CCSD(T)//ωB97X-D3(BJ) run on gas-phase ion-pair formation e⁻ + SnMe3(NMe2) → SnMe2(NMe2)⁺ + CH3⁻ + e⁻ (remark: not checked against measurements) finished: thermochemical threshold energy at 0 K = 8.76 eV
PBE0-D3(BJ)//ωB97X-D3(BJ) run on gas-phase dissociative ionization e⁻ + YCp2(SiH3) → YCp2⁺ + SiH3 + 2 e⁻ (remark: not checked against measurements) finished: thermochemical threshold energy at 0 K = 7.49 eV
CCSD(T)//ωB97X-D3(BJ) run on gas-phase dissociative ionization e⁻ + Fe(allyl)2 → Fe(allyl) + allyl⁺ + 2 e⁻ (remark: not checked against measurements; some of this molecule's thresholds have a large triples correction; a ground state's spin is unsure) finished: thermochemical threshold energy at 0 K = 11.55 eV
B2GP-PLYP-D3(BJ)//ωB97X-D3(BJ) run on gas-phase dissociative ionization e⁻ + NbF5(NCMe) → NbF5 + MeCN⁺ + 2 e⁻, NCMe: acetonitrile (remark: not checked against measurements) finished: thermochemical threshold energy at 0 K = 12.97 eV
B2GP-PLYP-D3(BJ)//ωB97X-D3(BJ) run on Cl-atom-loss DEA pathway of gaseous ScCl3(py), e⁻ + ScCl3(py) → ScCl2(py)⁻ + Cl, py: pyridine (remark: not checked against measurements; a ground state's spin is unsure) finished: thermochemical threshold energy at 0 K = 4.22 eV
B2GP-PLYP-D3(BJ)//ωB97X-D3(BJ) run on gas-phase ion-pair formation e⁻ + GaCl(NMe2)2 → GaCl(NMe2)⁻ + NMe2⁺ (rearranged) + e⁻ (remark: not checked against measurements) finished: thermochemical threshold energy at 0 K = 6.59 eV
CCSD(T)//ωB97X-D3(BJ) run on gas-phase dissociative electron attachment e⁻ + SiMe2(NHtBu) → SiMe(NHtBu) + CH3⁻ (remark: not checked against measurements) finished: thermochemical threshold energy at 0 K = 1.91 eV
r²SCAN-D4//ωB97X-D3(BJ) run on reaction Cr(C6H6)(CO)3(g) + e⁻ → Cr(C6H6)(CO)2⁻(g) + CO(g) (remark: not checked against measurements; the double hybrid and the other functionals disagree) finished: thermochemical threshold energy at 0 K = 0.99 eV
r²SCAN-D4//ωB97X-D3(BJ) run on gas-phase dissociative electron attachment e⁻ + Cr(CO)5(SMe2) → Cr(CO)5⁻ + Me2S (remark: not checked against measurements) finished: thermochemical threshold energy at 0 K = -0.93 eV
CCSD(T)//ωB97X-D3(BJ) run on the gas-phase ion-pair formation e⁻ + Nb(vinyl)F4 → NbF4⁻ + C2H3⁺ + e⁻ (remark: not checked against measurements) finished: thermochemical threshold energy at 0 K = 9.66 eV
ωB97M-V//ωB97X-D3(BJ) run on gas-phase dissociative ionization e⁻ + PtCl2(cod) → PtCl2 + cod⁺ + 2 e⁻, cod: 1,5-cyclooctadiene (remark: not checked against measurements) finished: thermochemical threshold energy at 0 K = 11.87 eV
B2GP-PLYP-D3(BJ)//ωB97X-D3(BJ) run on gas-phase dissociative electron attachment e⁻ + MgCp(iPr) → MgCp⁻ + iPr (remark: not checked against measurements) finished: thermochemical threshold energy at 0 K = 1.23 eV
CCSD(T)//ωB97X-D3(BJ) run on gas-phase dissociative electron attachment e⁻ + Ta(NEt)F3 → TaF3⁻ + NEt (remark: not checked against measurements) finished: thermochemical threshold energy at 0 K = 5.10 eV
B2GP-PLYP-D3(BJ)//ωB97X-D3(BJ) run on gas-phase ion-pair formation e⁻ + MnEt(CO)5 → Mn(CO)5⁻ + C2H5⁺ + e⁻ (remark: not checked against measurements; the double hybrid and the other functionals disagree) finished: thermochemical threshold energy at 0 K = 5.95 eV
PBE0-D3(BJ)//ωB97X-D3(BJ) run on gas-phase dissociative ionization e⁻ + CoCp(PF3) → Co(PF3) + Cp⁺ + 2 e⁻ (remark: not checked against measurements) finished: thermochemical threshold energy at 0 K = 12.30 eV
PBE0-D3(BJ)//ωB97X-D3(BJ) run on the gas-phase ion-pair formation e⁻ + LaH(NEtMe)2 → LaH(NEtMe)⁺ (rearranged) + NEtMe⁻ + e⁻ (remark: not checked against measurements) finished: thermochemical threshold energy at 0 K = 7.88 eV
B2GP-PLYP-D3(BJ)//ωB97X-D3(BJ) run on gas-phase ion-pair formation e⁻ + InCl2(iPr-amd) → InCl2⁻ + iPr-amd⁺ (rearranged) + e⁻, iPr-amd: N,N'-diisopropylacetamidinato (remark: not checked against measurements) finished: thermochemical threshold energy at 0 K = 5.90 eV
ωB97M-V//ωB97X-D3(BJ) run on gas-phase dissociative electron attachment e⁻ + FeCpEt(CO)2 → FeEt(CO)2 + Cp⁻ (remark: not checked against measurements) finished: thermochemical threshold energy at 0 K = 1.46 eV
ωB97M-V//ωB97X-D3(BJ) run on gas-phase ion-pair formation e⁻ + Ti(OMe)3(OSiMe3) → Ti(OMe)2(OSiMe3)⁺ + OCH3⁻ + e⁻ (remark: not checked against measurements) finished: thermochemical threshold energy at 0 K = 9.13 eV
ωB97M-V//ωB97X-D3(BJ) run on gas-phase dissociative ionization e⁻ + TiCl3(dmp) → TiCl2(dmp) + Cl⁺ + 2 e⁻, dmp: 3-dimethylaminopropyl (remark: not checked against measurements) finished: thermochemical threshold energy at 0 K = 16.42 eV
CCSD(T)//ωB97X-D3(BJ) run on gas-phase dissociative electron attachment e⁻ + SbCl3(NHMe2) → SbCl2(NHMe2) + Cl⁻ (remark: not checked against measurements) finished: thermochemical threshold energy at 0 K = -0.01 eV
PBE0-D3(BJ)//ωB97X-D3(BJ) run on gas-phase dissociative ionization e⁻ + W(CO)5(SMe2) → W(CO)5 + Me2S⁺ + 2 e⁻ (remark: not checked against measurements) finished: thermochemical threshold energy at 0 K = 10.10 eV
r²SCAN-D4//ωB97X-D3(BJ) run on gas-phase dissociative ionization e⁻ + AlMe2(NC4H8) → AlMe2 + NC4H8⁺ (rearranged) + 2 e⁻, ligand: pyrrolidino (remark: not checked against measurements) finished: thermochemical threshold energy at 0 K = 9.11 eV
CCSD(T)//ωB97X-D3(BJ) run on dissociative attachment process e + ZrCl4(C2H4) → Cl⁻ + ZrCl3(C2H4) in the gas phase (remark: not checked against measurements) finished: thermochemical threshold energy at 0 K = 0.55 eV